Simulation summary

* ordered Mg0.6Hg0.4Se [I-4m2], (001) biaxial strain, ε = -0.75%: HSE06 strain normal to the (001) plane 1.076 %
* Ag3In2Sn2 [I4mm], (001) biaxial strain, ε = +2%: PBEsol strain normal to the (001) plane -3.309 %
* CaGaPbPt2 [P4/nmm], (001) biaxial strain, ε = -1.6%: r²SCAN strain normal to the (001) plane 2.135 %
* Co4EuP3 [P4/mmm], (001) biaxial strain, ε = +2%: PBEsol strain normal to the (001) plane -3.375 %
* Ru2Co11NiZn2 [I4/mmm], -2% biaxial strain in the (001) plane: PBEsol strain normal to the (001) plane 2.488 %
* Ag2CuInS4 [I-42m], (001) biaxial strain, ε = +1.6%: r²SCAN strain normal to the (001) plane -2.311 %
* Al4Ba2Ga3Ge [P-4m2], (001) biaxial strain, ε = +3%: r²SCAN strain normal to the (001) plane -1.879 %
* Ba2CaRuSe6 [I4/m], +2.4% biaxial strain in the (001) plane: r²SCAN strain normal to the (001) plane -1.516 %
* ordered Sr2.5Ca0.5Cd2 [P4/mmm], (001) biaxial strain, ε = -2%: r²SCAN strain normal to the (001) plane 1.716 %
* Ag4O5W [I4/m], (001) biaxial strain, ε = +2%: r²SCAN strain normal to the (001) plane -0.742 %
* Al5Ni3Pt2 [C2/m], (001) biaxial strain, ε = -1.5%: r²SCAN strain normal to the (001) plane 1.220 %
* AuK3Na2O2Te [P-4m2], (001) biaxial strain, ε = +2%: HSE06 strain normal to the (001) plane -0.889 %